BaNi₃Si₂ (space group C2/m, No. 12) by r²SCAN → mean Ba Bader volume 26.7 Å3, mean Ni Bader volume 14.0 Å3, mean Si Bader volume 17.9 Å3
Eu₂RuRh₄B₄ (space group Fmmm, No. 69) by r²SCAN → mean Eu Bader volume 17.5 Å3, mean Ru Bader volume 17.6 Å3, mean Rh Bader volume 16.2 Å3, mean B Bader volume 8.9 Å3
Cs4SnSiSe6 (space group Cm) by r2SCAN+rVV10 → mean Cs Bader volume 40.3 Å3, mean Sn Bader volume 21.5 Å3, mean Si Bader volume 8.9 Å3, mean Se Bader volume 43.3 Å3
Hg₃Se₂F₂ (space group I2₁3, No. 199) by r²SCAN → mean Hg Bader volume 23.2 Å3, mean Se Bader volume 25.0 Å3, mean F Bader volume 15.5 Å3
YPd5Si2 (space group Immm) by r²SCAN → mean Y Bader volume 15.7 Å3, mean Pd Bader volume 18.1 Å3, mean Si Bader volume 12.2 Å3
LaMoO₅ (space group P2₁/c, No. 14) by r²SCAN → mean La Bader volume 18.8 Å3, mean Mo Bader volume 10.5 Å3, mean O Bader volume 16.4 Å3
TiNbGe2Sb2 (space group P4mm) by r²SCAN → mean Ti Bader volume 10.9 Å3, mean Nb Bader volume 15.3 Å3, mean Ge Bader volume 18.5 Å3, mean Sb Bader volume 25.3 Å3
Pd₃BiSb (space group C2/m, No. 12) by r²SCAN → mean Pd Bader volume 17.6 Å3, mean Bi Bader volume 24.4 Å3, mean Sb Bader volume 20.6 Å3
PtSnS (space group Pca2₁, No. 29) by r²SCAN → mean Pt Bader volume 20.9 Å3, mean Sn Bader volume 18.2 Å3, mean S Bader volume 19.4 Å3
MoNi₅Pt₆ (space group Cmmm, No. 65) by r²SCAN → mean Mo Bader volume 11.8 Å3, mean Ni Bader volume 10.2 Å3, mean Pt Bader volume 16.4 Å3
CaCo2Zn9 (space group I41/amd) by r²SCAN → mean Ca Bader volume 14.1 Å3, mean Co Bader volume 14.2 Å3, mean Zn Bader volume 15.2 Å3
AlVMoO₇ (space group Pnma, No. 62) by r²SCAN → mean Al Bader volume 3.1 Å3, mean V Bader volume 7.3 Å3, mean Mo Bader volume 10.9 Å3, mean O Bader volume 16.3 Å3